Calculated properties

* tetragonal Ti5Pd25Te8 in I4/m, tetragonal: r2SCAN magnetization M 0.00 μB/atom